Relaxed structures from a DFT study of Ru on Al's site in InAlP2 (P-4m2)

They can include metastable forms and reference structures, such as a clean host or a free molecule. Learned potentials proposed many of the starting structures, and made any amorphous part.

A periodic cell (Al11In12P24Ru, charge +3), relaxed in DD-RSH-CAM:
48
Lattice="-4.0164 -8.0328 -5.6938 4.0164 -8.0328 5.6938 -8.0328 4.0164 5.6938" pbc="T T T"
P -3.907 -6.015 -4.009
Al -6.035 -6.031 -2.778
Ru -2.02 -6.024 -2.836
P -2.017 -7.937 -1.656
P -2.025 -4.104 -1.649
P -2.015 -12.046 -1.55
P -6.018 -8.049 -1.542
P -5.996 -3.989 -1.537
In -8.05 -4.045 -0.05
In -4.038 -8.006 0.022
In -4.026 -4.04 0.044
In 0.003 -4.028 0.006
P -0.007 -10.062 1.549
P -3.982 -10.036 1.528
P -8.044 -5.999 1.559
P -4.018 -6.029 1.576
P -0.015 -6.029 1.579
P -4.037 -2.009 1.551
P -0.042 -1.987 1.568
P -8.171 -1.996 1.703
Al -6.003 -10.026 2.801
Al -2.008 -10.031 2.845
Al -10.061 -6.038 2.809
Al -6.027 -6.022 2.841
Al 2.011 -6.027 2.85
Al -2.026 -6.026 2.874
Al -6.009 -2.005 2.906
Al -2.045 -2.02 2.866
P -6.007 -12.03 4.093
P -6.028 -8.04 4.106
P 2.005 -8.043 4.144
P -6.048 -4.029 4.137
P -6.043 0.024 4.135
P -1.987 -8.052 4.162
P -2.01 -4.021 4.15
In -8.013 -8.013 5.639
In -4.033 -7.988 5.627
In 0.013 -8.027 5.713
In -8.025 -3.997 5.696
In -4.018 -4.015 5.677
In -0.003 -4.014 5.693
In -4.026 -0.01 5.683
P 0.054 -6.014 7.243
P -4.022 -2.012 7.25
P -3.991 -6.051 7.265
Al -6.019 -6.018 8.501
Al -1.955 -6.022 8.526
In -3.987 -4.052 11.327

A periodic cell (Al11In12P24Ru, charge -3, net moment 2 μB), relaxed in DD-RSH-CAM:
48
Lattice="-4.0164 -8.0328 -5.6938 4.0164 -8.0328 5.6938 -8.0328 4.0164 5.6938" pbc="T T T"
Al -6.083 -6.026 -2.892
Al -1.999 -9.956 -2.774
P -1.989 -7.865 -1.686
P -2.002 -4.172 -1.688
P -2.02 -12.034 -1.574
P -6.017 -4.042 -1.563
P -6.009 -8.014 -1.535
In -0.101 -8.059 -0.052
In -3.897 -8.045 -0.069
In -3.915 -4.003 -0.077
In -0.105 -3.966 -0.064
In -4.008 -12.042 0.012
In -8.022 -8.014 0.017
In -0.043 -15.998 0.064
In -0.043 -12.103 0.054
In -7.984 -3.954 0.06
P -4.011 -6.025 1.524
P -0.004 -6.008 1.504
P -0.084 -14.047 1.611
P -4.036 -10.033 1.576
P -0.002 -10.047 1.557
P -8.018 -6.017 1.585
P -7.954 -2.018 1.638
P -3.934 -2.017 1.562
P 0.048 -1.991 1.561
Ru -10.047 -2.007 2.6
Al -1.998 -6.026 2.811
Al 1.969 -6.022 2.843
Al -5.952 -2.006 2.818
Al -6.025 -10.054 2.899
Al -2.004 -10.064 2.851
Al 1.969 -10.114 2.924
Al -5.995 -6.032 2.868
Al -1.945 -1.982 2.855
P -2.017 -8.026 4.121
P 1.994 -8.035 4.123
P -2.006 -4.017 4.14
P -6.034 -12.052 4.206
P -6.027 -8.04 4.186
P -6.024 -4.011 4.156
P -6.029 -0.008 4.168
In -0.006 -8.046 5.693
In -4.021 -4.038 5.713
In -3.996 -8.108 5.764
P -0.099 -6.026 7.249
P -4.062 -6.038 7.275
P -4.018 -2.01 7.269
Al -2.068 -6.02 8.587

A periodic cell (Al11In12P24Ru, charge -1), relaxed in DD-RSH-CAM:
48
Lattice="-4.0164 -8.0328 -5.6938 4.0164 -8.0328 5.6938 -8.0328 4.0164 5.6938" pbc="T T T"
In -4.049 -7.98 -5.633
Al -6.169 -6.022 -2.836
P -2.009 -7.841 -1.705
P -2.013 -4.206 -1.705
P -2.008 -12.017 -1.552
P -6.046 -8.04 -1.556
P -6.062 -4.009 -1.548
In -3.965 -8.002 -0.083
In -3.969 -4.065 -0.082
In -4.02 -12.037 0.006
In -8.02 -8.03 0.041
In -0.031 -12.089 0.06
In -8.007 -3.957 0.089
P -4.028 -10.004 1.528
P -0.034 -10.011 1.523
P -4.014 -6.036 1.544
P 0.003 -6.024 1.536
P -3.914 -2.045 1.499
P 0.028 -2.034 1.515
P -7.997 -6.021 1.586
P -0.141 -14.049 1.685
P -7.91 -2.002 1.719
Ru -10.05 -2.008 2.566
Al 1.966 -10.101 2.847
Al -2.028 -10.041 2.838
Al -10.03 -5.958 2.842
Al -2.005 -6.029 2.839
Al -5.868 -2.017 2.845
Al -1.955 -2.01 2.832
Al -6.011 -10.031 2.885
Al -5.991 -6.04 2.889
Al 1.994 -6.023 2.853
P 2.003 -8.056 4.14
P -2.028 -8.038 4.144
P -2.007 -4.016 4.137
P -6.023 -12.024 4.211
P -6.015 -8.045 4.212
P -5.988 -4.016 4.157
P -5.99 -0.01 4.155
In -8.085 -3.989 5.613
In -8.084 -0.026 5.611
In -0.009 -8.034 5.694
In -4 -4.025 5.726
In -3.989 -8.078 5.779
P -0.111 -6.017 7.243
P -4.042 -6.022 7.282
P -4.009 -2.012 7.283
Al -2.056 -6.008 8.601

A periodic cell (Al11In12P24Ru, charge -2, net moment 1 μB), relaxed in DD-RSH-CAM:
48
Lattice="-4.0164 -8.0328 -5.6938 4.0164 -8.0328 5.6938 -8.0328 4.0164 5.6938" pbc="T T T"
In -4.049 -7.959 -5.599
Al -6.157 -6.019 -2.859
Al -1.997 -10.018 -2.808
P -2.001 -7.919 -1.733
P -2.015 -4.129 -1.736
P -6.033 -8.033 -1.556
P -2.004 -12.056 -1.549
P -6.064 -4.02 -1.547
In -3.926 -8.038 -0.107
In -0.082 -8.04 -0.097
In -3.943 -4.033 -0.109
In -0.09 -4.005 -0.103
In -4.016 -12.036 0.007
In -8.015 -8.026 0.029
In -0.03 -12.093 0.082
In -8.001 -3.95 0.109
P -0.021 -10.01 1.543
P -4.01 -6.038 1.503
P -0.003 -6.021 1.496
P -3.909 -2.038 1.514
P 0.043 -2.028 1.529
P -4.035 -10.012 1.551
P -8.003 -6.03 1.591
P -0.128 -14.036 1.688
P -7.919 -2.008 1.719
Ru -10.048 -2.006 2.597
Al -2.022 -10.045 2.849
Al -2.005 -6.031 2.807
Al 1.981 -6.024 2.837
Al -5.882 -2.014 2.834
Al -1.942 -2.004 2.836
Al 1.964 -10.058 2.892
Al -6.016 -10.04 2.904
Al -5.981 -6.045 2.872
P -2.039 -8.024 4.138
P 2.01 -8.015 4.149
P -2.003 -4.024 4.129
P -6.028 -12.032 4.23
P -6.013 -8.039 4.215
P -5.996 -4.02 4.15
P -6.005 -0.009 4.163
In -0.013 -8.038 5.688
In -4.001 -4.033 5.716
In -3.992 -8.094 5.804
P -0.124 -6.019 7.24
P -4.053 -6.018 7.288
P -4.007 -2.015 7.276
Al -2.067 -6.005 8.607
